First-principles data

With GGA-PBEsol, we obtain for hexagonal WTiN2 (space group #194) a calculated band gap of 0.00 eV.
With HSE, we obtain for orthorhombic CoAsTe (space group #61) a calculated band gap of 0.57 eV.
With G0W0 with spin-orbit coupling, we obtain for orthorhombic SrB2O4 (space group #60) a calculated band gap of 8.25 eV.
Calculations on orthorhombic Zn2HgSe3 (space group #44) with HSE yield a calculated band gap of 1.31 eV.